According to GGA-PBEsol, SnGe2S3 (space group Cm) (remark: doubtful: it relaxed to a cell whose proportions differ from the given one's by over 8%) has a Debye temperature (elastic) of 271.6 K. At the PET-OMAD-S (machine-learned potential) level, a two-dimensional (2D) nanosheet of vanadium disulfide (VS2) shows a lowest zone-centre optic mode frequency (negative when imaginary) of 224.5 1/cm. According to GGA-PBE, TiSi2O6 (space group C2) has a V/N of 15.4 Å³ per atom. At the GGA-PBE level, a sheet of Mg3CuCl8 shows a vacuum work function of 6.84 eV.